Calculated properties

Within r2SCAN meta-GGA, monoclinic LaTaO4 [P2/c] (+1% uniaxial strain along [001]) is found to have a lattice parameter a of 5.306 angstrom, a unit-cell parameter b of 5.700 angstrom, a unit-cell parameter c of 5.535 angstrom, a ρ of 7.671 g/cm3, a mean nearest-neighbour distance of 2.004 angstrom and a shortest bond length from Ta to its first coordination sphere of 1.867 angstrom. monoclinic HfSnS3O [Cm] (+2.4% uniaxial strain along [010]) was studied in HSE06@PBE, where its calculated band gap E_g equals 1.41 eV. monoclinic Nb6CP5 [P2/m] (at 9 GPa) was studied in CHGNet 0.3.0 (machine-learned potential), where its volume equals 14.6 Å3/atom. tetragonal Tl2Cd2CuO6 [I4/mmm] was studied in r2SCAN meta-GGA, where its E_form equals -0.75 eV atom⁻¹. rhombohedral LuAgPF [R3m] (at 4 GPa) was studied in vdW-DF-cx, where its calculated minimum direct energy gap equals 0.738 eV. Within PBE+U, tetragonal KLuMn2F8 [I422] is found to have a volume of 14.4 Å3/atom. Within DFT (PBE), rhombohedral YScInAlO6 [R3] (-1.5% uniaxial strain along [1-100]) is found to have a calculated band gap E_g of 3.72 eV. hexagonal Fe5Si3 [P63/mcm] (-1% biaxial strain in the (0001) plane) was studied in PW91, where its magnetic moment per atom equals 0.87 μ_B/atom. Measurements on unstrained Fe5Si3 (D8_8 (Mn5Si3 type), P63/mcm) find a saturation moment per atom of 0.606 μB (0 K).